Simulation summary

r²SCAN+rVV10 run on Si(100)-(2×1):Cl with one Cl on each dimer atom, etch step (*Ge)(*Si)SiCl2 + Cl(g) → (*Si)SiCl3 + *Ge• (Cl• breaking the Si-Ge back bond, from the Si side; once the site has reacted with 1 Cl2; Ge in place of one of the site's Si neighbours), surface unit cell of 1.18 nm² (remark: includes the strain of a crowded layer) finished: interatomic Si-Cl distance in the activated complex (bond made by the reaction) = 3.39 Å, r(Si-Ge) at the TS, bond broken = 2.52 Å, lower bound on the barrier's imaginary frequency along the reaction coordinate at the transition state = 41 cm^-1
r²SCAN+rVV10 run on polar orthorhombic (Pca21) HfO2, (101)-oriented layer strained biaxially by -2%, whole-crystal polarization flip where former spacer layers turn polar and former polar layers turn into spacers (remark: this method missed its lab check; real films switch at far lower fields) finished: theoretical intrinsic coercivity from the steepest slope of the polarization-reversal path, forward = 12.2 MV/cm, E_c (intrinsic, max. path slope, backward) = 12.2 MV/cm
GGA-PBEsol run on hydroxylated α-cristobalite SiO2(101) (single silanols, 4.9 OH/nm²), band of the O-H stretch of OH bonded to Si (3 modes per cell) at the reacting site before the step O-H* + Si(nPr)(OMe)3 → O-Si(nPr)(OMe)2* + MeOH, 1.6 nm² supercell (remark: not checked against measurements; rough, from few k-points) finished: per-cell infrared absorption intensity summed over x and y in the surface plane = 1200 km/mol
harmonic transition-state theory on r²SCAN+rVV10//rev-vdW-DF2 run on reaction Ru(acac)2(CO)2* → Ru(acac)(CO)2* + acac* on Ru(0001), acac: acetylacetonate (remark: the same calculation in rev-vdW-DF2 missed its lab check on barriers; DFT didn't follow the whole path) finished: 200 °C forward rate constant, log10(k/s⁻¹) = 5.0, 300 °C forward rate constant, log10(k/s⁻¹) = 6.5, 400 °C forward rate constant, log10(k/s⁻¹) = 7.6, base-10 logarithm of the per-site reverse rate constant in s⁻¹ at 300 °C and unit coverages = -7.0, base-10 logarithm of the reactive sticking coefficient at 300 °C = 0.0
r²SCAN run on low-density amorphous InGaZnO4 (4.75 g/cm³), Zn atom (bonded to 4 O and 1 H; to 4 O without the defect; 2.15 Å from the defect) at an O vacancy holding one H (charge -1; as H on metal; the missing O was bonded to 3 In; nearest metals In at 1.6 Å, In at 1.9 Å, In at 2.1 Å, Zn at 3.0 Å and Zn at 3.3 Å) (remark: such values missed their lab check; a learned potential made the glass; it may ionize in a larger cell; metals trap two of the electrons, and in HSE06 such forms are almost never as stable as charge +1) finished: ⁶⁷Zn C_Q = -17.7 MHz, asymmetry η_Q of the quadrupole coupling tensor = 0.20
harmonic transition-state theory on rev-vdW-DF2 run on the reaction cyclo[CH(CH2CH3)CH2CH2CH2CH2]* → cyclo[C(CH2CH3)CH2CH2CH2CH2]* + H* on Ni-terminated δ-Ni2Si(100) (axes b < a < c) (remark: this method missed its lab check on barriers) finished: 200 °C forward rate constant, log10(k/s⁻¹) = 3.8, 300 °C forward rate constant, log10(k/s⁻¹) = 5.3, 400 °C forward rate constant, log10(k/s⁻¹) = 6.3, base-10 logarithm of the per-site reverse rate constant in s⁻¹ at 300 °C and unit coverages = 8.1, base-10 logarithm of the reactive sticking coefficient at 300 °C = -4.0
PBE0-D3(BJ)//ωB97X-D3(BJ) run on gas-phase dissociative electron attachment e⁻ + HfCp(NMe2)2 → Hf(NMe2)2 + Cp⁻ (remark: not checked against measurements) finished: thermodynamic threshold (T = 0 K) = 2.51 eV
ωB97M-V//ωB97X-D3(BJ) run on the gas-phase ion-pair formation e⁻ + SbCl2(SH) → SbCl(SH)⁺ + Cl⁻ + e⁻ (remark: not checked against measurements) finished: thermodynamic threshold (T = 0 K) = 7.54 eV
LAK on r²SCAN geometries run on amorphous oxide of Ga and Zn in the atomic ratio 1:5, Zn atom (neighbours O at 1.87, 1.92, 2.16 and 2.20 Å; nearest metal Zn at 2.84 Å; 4.93 Å from the defect) at an O vacancy (charge +1; the missing O was bonded to 4 Zn; nearest metals Zn at 1.6 Å, Zn at 2.1 Å, Zn at 2.7 Å, Zn at 2.7 Å and Ga at 3.2 Å) (remark: a learned potential made the glass; this form is never the stable one in HSE06) finished: site-projected s spin magnetisation (PAW sphere) = 0.002 electrons, α minus β p-electron population in the atom's PAW sphere = 0.002 electrons, atomic d spin population ρ_d within the PAW radius = 0.002 electrons
transition-state theory on HSE06-D3(BJ)//r²SCAN+rVV10 run on amorphous Al2O3 with 7.2 OH/nm², reaction W(CO)6 → W(CO)5* + CO, 1.11 nm² surface unit cell, gas-phase pressure of 10 Pa (remark: r2SCAN+rVV10 missed its lab check on sticking probabilities; one patch of a glass that a learned potential made; other bonds change too; the slab has a lower form) finished: log10 k_r (reverse reaction, k_r in s⁻¹) at 250 °C = 5.3, log10 of the reaction probability at 250 °C = -9.9
r²SCAN run on β-Si3N4 (space group P63/m), N on Si's site, charge -2, C1 symmetry, atom: the defect's N, with 2 N as neighbours (remark: the defect has a further local mode, which wasn't calculated) finished: largest eigenvalue of the on-site force-constant matrix (all other atoms held fixed) = 26.6 eV/Å², second-largest eigenvalue of the single-atom Hessian (all other atoms frozen) = 23.6 eV/Å², on-site IFC (softest axis, other atoms fixed) = 5.38 eV/Å²
transition-state theory on optB88-vdW//r²SCAN+rVV10 run on clean Mo(110), reaction [C2H5O]* + Mo(PhEt)2 → [C2H5O]Mo(PhEt)* + PhEt (Mo(PhEt)2 = bis(ethylbenzene)molybdenum) at a full inhibitor layer of ethanol (bound by EtOH → C2H5O* + ½ H2; 5.9 per nm²), less one molecule per cell,, 1.54 nm² surface unit cell, gas-phase pressure of 10 Pa (remark: not checked against measurements; from a constrained structure, not a true saddle; the reference layer relaxed to a lower form; with estimated vibrations) finished: log10(k/s⁻¹) from the adsorbed state at 250 °C = -11.1
optB88-vdW//rev-vdW-DF2 run on the reaction CHCC(O)CCHCHC* → CCHCHCC(C)O* + CH* on Ir(111) (remark: not checked against measurements) finished: ΔE_r (each adsorbed species calculated separately) = -0.22 eV
r²SCAN+rVV10 run on a free-standing (-101) film of 5 cation layers cut from monoclinic (P21/c) Hf0.5Zr0.5O2, Hf and Zr in alternate planes, bare (remark: not checked against measurements) finished: mean bond length of oxygen with 2 cation neighbours on the face of lower vacuum level E_vac = 2.02 Å, mean Bader charge on O atoms coordinated by 2 cations on the lower-vacuum-level face = -1.27 e, mean bond length of oxygen with 3 cation neighbours on the face of lower vacuum level E_vac = 2.12 Å, mean Bader charge on O atoms coordinated by 3 cations on the lower-vacuum-level face = -1.30 e
r²SCAN+rVV10 run on 4H-SiC(000-1) with H on all other sites, reaction SiH2(g) + CH3* → CH2(SiH3)* (insertion in a surface bond) at a surface C atom, with an H-terminated C neighbour, 0.98 nm² supercell (remark: not checked against measurements; a structure isn't fully relaxed) finished: E_ads before reaction (negative = bound) = -0.54 eV, reaction energy relative to the separated reactants = -2.45 eV
CCSD(T)//PBE0-D3(BJ) run on gas-phase reaction Ir(MeCp)(C2H4)2 + NH3 → Ir(NH2)(C2H4)2 + MeCpH (remark: not checked against measurements; the saddle lies below the separated products; the barrier from the reactants' complex may be much higher) finished: ΔH^‡ at 298 K for one step, referenced to isolated reactants = 157.4 kJ mol⁻¹
LDA on r²SCAN+rVV10 geometries run on a free-standing (110) film of 10 cation layers cut from zinc blende (F-43m) AlN, indexed on a 4.4 × 4.4 × 4.4 Å cell, bare (remark: not checked against measurements) finished: surface energy σ (mean of both faces) = 2.59 J m-2, excess energy over wurtzite bulk (P63mc) = 481.1 meV per cation, energy of the crystal that it was cut from relative to the bulk wurtzite (P63mc) phase = 45.3 meV per cation, size of the vacuum-level shift from one face to the other = 0.00 eV
LAK on r²SCAN geometries run on amorphous multicomponent oxide with In, Ga and Zn cations in a mole ratio of 1:3:6, Zn atom (bonded to 4 O; 3.87 Å from the defect) at an O vacancy (charge +2; the missing O was bonded to 1 Ga and 3 Zn; nearest metals Zn at 2.0 Å, Zn at 2.5 Å, Zn at 2.7 Å, Ga at 2.8 Å and Ga at 3.1 Å) (remark: such values missed their lab check; a learned potential made the glass; includes a lasting rearrangement of the glass) finished: ⁶⁷Zn C_Q = -24.5 MHz
HSE06 (partly with r²SCAN force constants) + T-matrix and Boltzmann transport run on ZnO, As on the Zn site (As_Zn), q = +1, w/o free-carrier scattering, directional avg. (remark: the same calculation in r2SCAN missed its lab check on dopants that give free carriers; the defect's scattering is probably a little low) finished: lattice thermal conductivity κ_L (300 K, 1e17 defects/cm³) = 54.0 W/(m·K), lattice component of the thermal conductivity at 300 K with 1 × 10¹⁸ defects per cm³ = 53.1 W/(m·K), lattice thermal conductivity κ_l (300 K, 1e19 defects/cm³) = 46.2 W/(m·K), lattice heat conductivity for 1 × 10²⁰ defects per cubic centimetre at 300 K = 25.8 W/(m·K), κ_lat(300 K) at a defect concentration of 1×10²¹ cm⁻³ = 8.58 W/(m·K)